{"formula": "Mo(110) (clean surface)", "case": "surface Mo atom (bonded to 10 Mo, and to Sn of the adsorbate; level with the adsorbate-free surface's top heavy atom) beside reacted Sn(NMe2)4 (split into C4H12N2Sn (on Mo) and 2 × C2H6N (on Mo)), surface concentration Γ = 0.89 nm⁻²", "xc": "r2SCAN ΔSCF on r2SCAN+rVV10 geometries", "remark": "its lab check passed, but had no case like this; other products may be lower", "Mo 3d5/2 core-level binding energy (CLBE, Fermi-level reference, aligned to one measured peak) [eV]": 227.60, "Mo 3d5/2 chemical shift referenced to the substrate's own Mo 3d5/2 line [eV]": -0.29, "Mo 3d5/2 CLS in the initial-state approximation, relative to the substrate peak [eV]": -0.24, "final-state term of ΔE_B(Mo 3d5/2) relative to the substrate peak [eV]": -0.05}
{"formula": "CoSi", "sg": "No. 198", "case": "random substitution of silicon by carbon, Si-site fraction 12%, overall site fraction 6.2/100", "xc": "r2SCAN on PBEsol geometries", "DOS at E_F [states/(eV atom)]": 0.22}
{"formula": "gaseous MoEt", "case": "name: ethylmolybdenum", "xc": "ωB97M-V//ωB97X-D3(BJ)", "remark": "not checked against measurements", "vertical ionisation energy (VIE) [eV]": 6.97, "AIE (cation rearranges) [eV]": 6.50, "electron affinity (vertical) [eV]": 0.55, "adiabatic electron affinity [eV]": 0.58, "VDE of the anion [eV]": 0.57}
{"formula": "one In atom on suspended single-layer 1H-WSe2 with a vacancy cluster of one W plus three nearest-neighbour Se atoms, cut from the top face", "xc": "HSE06+rVV10 on r2SCAN+rVV10 geometries", "remark": "the same calculation in r2SCAN+rVV10 missed its lab check", "maximum binding energy over all sites, relative to the free atom (positive = bound) [eV]": 2.90, "E_TS − E_free atom for penetration through the sheet [eV]": -2.33, "energy at the global minimum site vs. adatom on the pristine sheet [eV]": -2.02, "transition-state energy for passing through the sheet, relative to an adatom on the pristine sheet [eV]": -1.45}
{"formula": "neutral Ni atom interacting with a neutral Tl atom in vacuum", "case": "b = 0 trajectory on the lowest electronic state found, as a function of relative translational energy", "xc": "scalar-relativistic MP2", "remark": "not checked against measurements; lacks spin-orbit coupling, which matters here; far from CCSD(T), as second order isn't enough", "distance of closest approach r_0 at E = 1 eV [angstrom]": 1.804, "distance of closest approach r_0 at E = 3 eV [angstrom]": 1.731}
{"formula": "bare InP(110)", "case": "etch step HBr(g) → Br (on 1 In) + H (on 1 P) (HBr splitting its H-Br bond, starting over In and P), 1.47 nm² cell", "xc": "ωB97M-V//r2SCAN+rVV10", "remark": "not checked against measurements", "adsorption energy of the reactant in the initial state, negative when bound [eV]": -0.44, "energy change from the separated reactants to the product [eV]": -1.60, "reaction energy of the same dissociation from separated reactants to the lowest-energy product found (bonding may differ from the equation) [eV]": -1.78}
{"formula": "Si(100)-(2×1), with one H on each dimer atom", "case": "etch step (*Si)2(*SiH)SiH + HBr(g) → (*Si)2SiHBr + *SiH2 (HBr breaking the Si-Si dimer bond), 1.18 nm² cell", "xc": "transition-state theory on r2SCAN+rVV10", "remark": "this method missed its lab check on barriers", "log10(rate/s⁻¹) per free site, from the gas at 1 Torr and 25 °C": -13.8, "log10(rate/s⁻¹) per free site, from the gas at 1 Torr and 250 °C": -6.6, "log10(rate/s⁻¹) per free site, from the gas at 1 Torr and 600 °C": -2.6, "log10 of the unimolecular rate constant in s⁻¹ at 25 °C, adsorbed state to transition state": -7.2}
{"formula": "InGaZnO4 in the amorphous state", "case": "In atom (bonded to 5 O; to 6 O without the defect; 2.35 Å from the defect) at an O vacancy (charge 0; the missing O was bonded to 2 In, 1 Ga and 1 Zn; nearest metals In at 2.1 Å, Zn at 2.2 Å, In at 2.3 Å, Ga at 2.4 Å and Zn at 3.3 Å)", "xc": "r2SCAN", "remark": "such values missed their lab check, which had only other elements; a learned potential made the glass", "¹¹⁵In C_Q [MHz]": 186, "EFG tensor asymmetry": 0.50}
{"formula": "Cr3Si-type Nb3Rh", "case": "after r2SCAN structural relaxation", "xc": "HSE06 + Boltzmann transport with a constant mean free path", "remark": "the same calculation in r2SCAN missed its lab check", "ordinary R_H at 295 K (low-field limit, negative if electron-like) [×10⁻¹⁰ m³/C]": 1.27}
{"formula": "Gd–Ge co-doped polar o-phase ZrO2 (Pca2_1) with Gd on 6.25% and Ge on 3.12% of cation sites, compensated by vacancies on 1.56% of O sites", "case": "unstressed, disorder represented by a single Zr29Gd2GeO63 quasirandom cell", "xc": "LDA", "remark": "not checked against measurements", "⟨ε_∞⟩": 5.39}
{"formula": "the gas-phase reaction ZrCp2Br2 → ZrCp2Br + Br", "xc": "r2SCAN-D4//PBE0-D3(BJ)", "remark": "not checked against measurements", "BDE_298 [kJ/mol]": 359.2}
{"formula": "gaseous RuFCl2", "case": "name: dichlorofluororuthenium", "xc": "ωB97M-V without VV10//ωB97X-D3(BJ)", "remark": "not checked against measurements", "mean electronic polarisability at zero frequency [Å^3]": 10.3}
{"formula": "S-for-Mo substitution at the CSL interface of tetragonal MoSi2(110) and TiN(111) (Ti-terminated)", "case": "substitutional at the most loosely packed Mo site, 0.71 nm² per solute, 4:9 supercell matching, rotation 0.1°, in-plane strain in TiN of 0.9% and 0.6%", "xc": "r2SCAN", "remark": "not checked against measurements; an idealized interface, with no sites tried inside the TiN", "E_seg relative to a substitutional site in bulk MoSi2 (negative if bound) [eV]": -3.52}
{"formula": "the gas-phase dissociative electron attachment e⁻ + BCl2(NSi2H6) → BCl2 + NSi2H6⁻", "xc": "CCSD(T)//ωB97X-D3(BJ)", "remark": "not checked against measurements", "thermodynamic energy threshold E_thr at 0 K [eV]": 2.84}
{"formula": "gaseous Al(MeCp)(CH3)2", "case": "10 Pa in N2 carrier gas at 100 Pa", "xc": "unimolecular rate theory on r2SCAN-D4//PBE0-D3(BJ)", "remark": "the same calculation in ωB97M-V missed its lab check on main-group rates", "log10 of an upper bound on the summed rates of all one-step unimolecular decomposition channels in s⁻¹ at 100 °C": -11.1, "log10 of an upper bound on the summed rates of all one-step unimolecular decomposition channels in s⁻¹ at 200 °C": -6.0, "log10 of an upper bound on the summed rates of all one-step unimolecular decomposition channels in s⁻¹ at 300 °C": -2.6, "log10 of an upper bound on the summed rates of all one-step unimolecular decomposition channels in s⁻¹ at 400 °C": -0.3, "T at which k_uni,max = 0.01 s⁻¹ (upper bound, all one-step unimolecular decomposition channels) [°C]": 325}
{"formula": "gas-phase electron-impact dissociative ionization e + CH2OH → HCHO⁺ + H + 2e", "case": "parent molecule: hydroxymethyl radical", "xc": "PBE0-D3(BJ)//ωB97X-D3(BJ)", "remark": "not checked against measurements", "thermodynamic energy threshold E_thr at 0 K [eV]": 12.02}
{"formula": "bulk Y2O3", "sg": "Ia-3", "case": "etch reaction 1/2 Y2O3(s) + 3 HCl(g) + pyridine(g) → YCl3(py)(g) + 1.5 H2O(g) (py = pyridine)", "xc": "HSE06-D3(BJ)//r2SCAN+rVV10", "remark": "only r2SCAN+rVV10 has a lab check's verdict", "net reaction energy per atom removed [eV]": -0.43}
{"formula": "gas-phase reaction ScCp2Me → ScCp2 + Me", "xc": "a collision-limit estimate on CCSD(T)//PBE0-D3(BJ)", "remark": "not checked against measurements", "log10 of the upper limit to the high-pressure-limit rate constant (s⁻¹) at 200 °C": -11.2, "log10 of the upper limit to the high-pressure-limit rate constant (s⁻¹) at 300 °C": -6.1, "log10 of the upper limit to the high-pressure-limit rate constant (s⁻¹) at 400 °C": -2.5}
{"formula": "polar orthorhombic (Pca21) HfO2 with Y on 6.25% of the cation sites, Ti on 3.12% of the cation sites and compensating vacancies on 1.56% of the O sites", "case": "stress-free, one quasi-random Hf29Y2TiO63 cell, uniform polarization reversal with the polar and spacer layers swapping roles", "xc": "PBEsol", "remark": "not checked against measurements", "energy of the switched state referenced to the as-built state, dopants staying on the same sites [meV per formula unit]": 8.7, "spontaneous polarization P_s (half the switched charge along c) [μC/cm2]": 50.0}
{"formula": "a-InZnO (In:Zn = 1:3)", "case": "In atom (bonded to 5 O at 2.11 to 2.27 Å), no defects, quench #4", "xc": "r2SCAN", "remark": "such values missed their lab check, which had only other elements; a learned potential made the glass", "¹¹⁵In C_Q [MHz]": 247, "EFG tensor asymmetry": 0.54}
{"formula": "bare W(110) slab", "case": "reaction MoCp2H2 → C10H11Mo* + H* (by C-H scission; MoCp2H2 = bis(cyclopentadienyl)dihydridomolybdenum) at a full inhibitor layer of butanethiol (bound by BuSH → C4H9* + S* + ½ H2; 2.7 per nm²), A = 1.48 nm² per cell", "xc": "r2SCAN+rVV10", "remark": "the inhibitors move aside, over an unknown barrier", "C–H distance between the reacting atoms in the transition state [angstrom]": 1.40, "H–W distance between the reacting atoms in the transition state [angstrom]": 3.78, "C–W distance between the reacting atoms in the transition state [angstrom]": 2.42}
{"formula": "Cl-Ge(111) surface with each top Ge atom singly terminated", "case": "etch step (*Ge)3GeCl + H2O(g) → (*Ge)2GeCl(OH) + *GeH (H2O breaking the Ge-Ge back bond), simulation cell of 1.25 nm²", "xc": "rev-vdW-DF2//r2SCAN+rVV10", "remark": "not checked against measurements", "energy of adsorption before reaction (negative = favourable) [eV]": -0.12, "E_rxn (product minus isolated reactants) [eV]": 1.04}
{"formula": "CH2N(CH)CH2 adsorbed on Pt(111)", "xc": "r2SCAN+rVV10//rev-vdW-DF2", "remark": "the same calculation in rev-vdW-DF2 missed its lab check", "formation energy w.r.t. CH4(g) + NH3(g) + H2(g) [eV]": 3.47}
{"formula": "interstitial C atom beneath the C54-TiSi2(111) surface with Si termination", "case": "axes a < b < c, 1.5 C atoms/nm², most stable site 2.15 to 4.3 Å deep", "xc": "rev-vdW-DF2", "remark": "the clean surface is partly reconstructed", "h_C above the clean-surface top atomic plane [angstrom]": -3.31, "distance from the carbon atom to its nearest silicon neighbor [angstrom]": 1.93, "q_Bader(C) [e]": -2.46}
{"formula": "ZrO2:Ti (Pca2₁, Ti on 18.8% of cation sites)", "case": "0 GPa, one Zr26Ti6O64 quasirandom supercell, spatially uniform +P to −P switching, cross-plane oxygen motion through Pbcm", "xc": "r2SCAN", "remark": "the same calculation in r2SCAN+rVV10 missed its lab check; real films switch at far lower fields", "forward intrinsic coercive field (maximum-slope estimate from the switching path) [MV/cm]": 11.3, "ideal coercive field from the steepest point of the switching energy profile, backward [MV/cm]": 11.6}
{"formula": "third transition state in the aqueous cleavage of the Ge-Si bond of GeH(SiH3)F-SiH3 (a cluster model of SiGe) by F⁻", "case": "3 further explicit waters, etchant at 1 mol/L, associative path; at this point: H transfer", "xc": "ωB97M-V/SMD//B3LYP-D4", "net atomic charge of the germanium centre from intrinsic atomic orbitals [e]": 1.09, "q_IAO(leaving Si) [e]": -0.07}
{"formula": "a-SiO2 slab with 4.1 surface OH per nm²", "case": "reaction [C2H5O]* + MoO2Cl2 → Cl* + [C2H5O]MoO2Cl at a full inhibitor layer of ethanol (bound by EtOH + OH* → C2H5O* + H2O; 3.4 per nm²), less one molecule per cell,, A = 1.45 nm² per cell", "xc": "HSE06-D3(BJ)//r2SCAN+rVV10", "remark": "not checked against measurements; one patch of a glass that a learned potential made; the slab has a lower form", "apparent activation energy relative to the separated reactants [eV]": 0.57, "surface reaction barrier starting from the adsorbed state [eV]": 1.31, "reaction energy to the adsorbed products, relative to the separated reactants [eV]": -0.03, "reaction energy from the separated reactants to the separated products [eV]": 0.46}
{"formula": "zircon (ZrSiO4)", "case": "fluorine–hydrogen complex (F(O)–H(i)), charge-state-specific ground-state geometry", "xc": "r2SCAN", "remark": "not checked against measurements", "lowest principal value of the force dipole tensor at defect charge q = 0 (positive when it dilates the crystal) [eV]": -1.1, "intermediate principal elastic dipole component, charge 0 (sign convention: positive = expansive) [eV]": 2.3, "highest principal component of the elastic dipole tensor, P_max (charge state 0, positive for expansion of the host) [eV]": 10.0}
{"formula": "NiSi", "sg": "No. 62", "case": "copper-for-silicon substitution, chemical potentials bounded by the elemental phases or spontaneous vacancy formation, competing compounds not considered", "xc": "r2SCAN", "remark": "not checked against measurements", "dissolution energy of Cu from bulk Cu (Ni-rich) [eV]": 0.07, "dissolution energy of Cu from bulk Cu (Si-rich) [eV]": 1.01}
{"formula": "second intermediate in the aqueous cleavage of the Si-N bond of Si(NHSiH3)2F-NHSiH3 (a cluster model of silicon nitride) by HF with H3O⁺", "case": "3 further explicit waters, etchant at 1 mol/L, its parts already together, associative path; at this point: adduct", "xc": "ωB97M-V/SMD//B3LYP-D4", "Si(central)–N(leaving) Wiberg index": 0.80, "net atomic charge of the silicon centre from intrinsic atomic orbitals [e]": 1.83, "q_IAO(leaving N) [e]": -1.17}
{"formula": "interstitial H near the interface of amorphous Al2O3 on bixbyite In2O3(001)", "case": "4.9 Å into the amorphous Al2O3 from interface 2, bonded to 1 O at charge +1, bonded to 2 Al at charge -1", "xc": "TASK", "remark": "one site in one model; shallow levels aren't counted", "energetically favored defect charge across the full bandgap of bixbyite In2O3 [e]": 1}
{"formula": "gaseous InOBr", "case": "name: bromooxoindium", "xc": "r2SCAN-D4//ωB97X-D3(BJ)", "remark": "not checked against measurements", "vertical ionisation energy (VIE) [eV]": 9.45, "AIE (cation rearranges) [eV]": 8.82, "electron affinity (vertical) [eV]": 1.09, "adiabatic electron affinity [eV]": 2.19, "VDE of the anion [eV]": 3.11}